- TiP-type HfP [No. 194]: PBEsol calculated band gap 0.00 eV
- ordered Mg₀.₅Zn₀.₅Ga₀.₅Al₁.₅O₄ [No. 160]: HSE06@PBE calculated band gap 5.81 eV
- Sn2S3Se [Pm], sheet, 2 layers: HSE06@PBE calculated band gap 1.66 eV
- ScAlInN₃ [No. 9]: GW (G0W0 from PBE) calculated band gap 2.99 eV
- ordered Hf₀.₂₅Zr₀.₂₅Ti₀.₅O₂ [No. 82]: r2SCAN+rVV10 calculated band gap 3.62 eV
- ordered Ga₀.₂Al₀.₈P [No. 82], (1 0 0) facet, slab thickness = 17.4 Å: HSE06@PBE calculated band gap 1.56 eV
- AlBNP [No. 8], (0 1 0) facet, slab thickness = 7.7 Å: PBE+D3(BJ) calculated band gap 0.44 eV
- wurtzite CdS, (112̄0) facet, slab thickness = 6.3 Å: PBE0@PBE calculated band gap 3.61 eV; vs measured: bulk CdS (hexagonal, P63mc): band gap 2.53 eV